Simulation summary

Task: estimate the PET-OMat-S (machine-learned potential) result for the (10-10) surface of hexagonal Laves phase TaCr2 (12.6 Å film).
Answer: surface energy 3.11 J/m2

Task: estimate the DFT (r2SCAN) result for the (010) surface of W2C [Pbcn] (9.1 Å film).
Answer: surface energy 3.23 J/m2

Task: estimate the DFT-PBE result for the (111) surface of Ag3Pd [No. 221] (4.7 Å film).
Answer: surface energy 0.90 J/m2

Task: estimate the MACE-MPA-0 (machine-learned potential) result for the (001) surface of TaNb2Al9 [No. 71] (5.7 Å film).
Answer: surface energy 2.00 J/m2

Q: What does DFT-PBE give for the (100) surface of Co2GeSi [No. 4] (9.0 Å film) (remark: doubtful: it includes the strain energy of another functional's geometry)?
A: The surface energy is 1.41 J/m2.

Q: What does SevenNet-0+D3(BJ) (machine-learned potential) give for the (010) surface of Sc4InN5 [No. 71] (6.8 Å film)?
A: The surface energy is 1.55 J/m2.

Q: What does DFT (LDA) give for the (11-20) surface of In3P2As [No. 156] (4.3 Å film) (remark: doubtful: it includes the strain energy of another functional's geometry)?
A: The surface energy is 0.59 J/m2.

Q: What does DFT-PBEsol give for the (11-20) surface of GeSiC2 [No. 160] (9.5 Å film)?
A: The surface energy is 2.00 J/m2.

Q: What does DFT-PBEsol give for the (11-20) surface of Sb2InP3 [No. 187] (9.2 Å film)?
A: The surface energy is 0.32 J/m2.

Task: estimate the RPBE result for the (11-20) surface of α-germanium telluride (16.9 Å film) (remark: doubtful: it includes the strain energy of another functional's geometry).
Answer: surface energy 0.11 J/m2

Task: estimate the RPBE result for the (010) surface of cotunnite-type calcium hydride (7.1 Å film) (remark: doubtful: it includes the strain energy of another functional's geometry).
Answer: surface energy 0.51 J/m2

Task: estimate the CHGNet 0.3.0 (machine-learned potential) result for the (110) surface of sinoite (disilicon dinitride oxide) (14.1 Å film).
Answer: surface energy 1.57 J/m2

Q: What does optB88-vdW give for the (11-20) surface of AuCd [No. 166] (7.5 Å film) (remark: doubtful: it includes the strain energy of another functional's geometry)?
A: The surface energy is 0.80 J/m2.

Q: What does MEAM (force field) give for the (001) surface of iron [No. 225] (3.6 Å film)?
A: The surface energy is 2.30 J/m2.
Measurements on Fe (Im-3m) find a mean surface energy of 2 J/m².

Task: estimate the SevenNet-0 (machine-learned potential) result for the (001) surface of Na4IrO4 [No. 87] (9.5 Å film).
Answer: surface energy 0.37 J/m2

Task: estimate the DFT-PBE result for the (100) surface of ZrTiSi2 [No. 31] (5.6 Å film).
Answer: surface energy 1.82 J/m2

Task: estimate the DFT-PBE result for the (10-10) surface of NiZnSn2 [No. 164] (7.3 Å film).
Answer: surface energy 0.77 J/m2

Q: What does DFT-PBEsol give for the (110) surface of TiWTe8 [No. 89] (9.1 Å film)?
A: The surface energy is 0.24 J/m2.

Q: What does PET-MAD-S 1.6 (machine-learned potential) give for the (010) surface of NbVO5 [Cm] (3.7 Å film)?
A: The surface energy is 0.57 J/m2.

Q: What does DFT (r2SCAN) give for the (11-20) surface of PbSnSeTe [No. 160] (8.8 Å film)?
A: The surface energy is 0.22 J/m2.

Q: What does PET-OMAD-S (machine-learned potential) give for the (11-20) surface of HfZrN2 [No. 187] (4.7 Å film)?
A: The surface energy is 2.55 J/m2.

Q: What does SevenNet-l3i5 (machine-learned potential) give for the (101) surface of BaMn2Sb2 [I4/mmm] (8.4 Å film) (remark: not the ground state)?
A: The surface energy is 0.38 J/m2.

Q: What does DFT (LDA) give for the (11-20) surface of MgZnO2 [P3m1] (6.6 Å film) (remark: doubtful: it includes the strain energy of another functional's geometry)?
A: The surface energy is 1.33 J/m2.

Task: estimate the DFT-PBE result for the (100) surface of TaWSi4 [No. 12] (12.0 Å film) (remark: doubtful: it includes the strain energy of another functional's geometry).
Answer: surface energy 2.26 J/m2